compound  space group  system  theory  result
SrBi2S4  Cmcm  -  r2SCAN+D4  volume per atom 26.0 Å^3/atom
ordered Ge0.75Si0.25  P3m1  biaxial ε∥ = -1%, (0001) plane  DFT-HSE06  calculated direct band gap 0.750 eV